Ni2Al3 (P-3m1), magnesium diffusion via vacancies, starting from Mg on Ni's site and a vacancy of Ni, whose lowest pair has Mg moved to Al's site; DFT-r2SCAN (remark: not checked against measurements; an upper bound; activation energies built on it missed their lab check); Em in the (001) plane 2.42 eV; Em (3D), upper bound 3.26 eV; energy of the highest solute–vacancy exchange transition state above the lowest-energy solute–vacancy pair 1.49 eV
Ga2O3 (amorphous), Ga atom (bonded to 5 O; to 4 O without the defect; 3.50 Å from the defect) at an O vacancy holding one H (charge +1; as H on metal; the missing O was bonded to 3 Ga; nearest metals Ga at 1.7 Å, Ga at 1.9 Å, Ga at 2.3 Å, Ga at 3.0 Å and Ga at 3.7 Å); DFT-r2SCAN (remark: such values missed their lab check; a learned potential made the glass); nuclear quadrupole coupling constant C_Q of ⁷¹Ga -20.5 MHz; electric field gradient asymmetry parameter 0.62
boron nitride (F-43m), C_B-O_N, charge +1, spin 1/2, about C3v symmetry, nucleus: O with 3 B at 1.53 Å, part of the defect, 2.16 Å from the atom with the most spin; DFT-HSE06; PAW-sphere p spin population of the atom 0.059 electrons
amorphous In-Ga-Zn-O (In:Ga:Zn = 2:1:1), In atom (bonded to 6 O; 3.72 Å from the defect) at an O vacancy with one H 2.1 Å away (charge -1; as H on metal; the missing O was bonded to 2 In and 1 Ga; the metals nearest to the vacant site are Ga at 1.5 Å, In at 1.7 Å, In at 2.3 Å, Ga at 3.8 Å and In at 3.9 Å); DFT-r2SCAN (remark: such values missed their lab check, which had only other elements; a learned potential made the glass; metals trap two of the electrons, and in HSE06 such forms are almost never as stable as charge +1); ¹¹⁵In NQCC (C_Q) 234 MHz; electric field gradient asymmetry parameter 0.31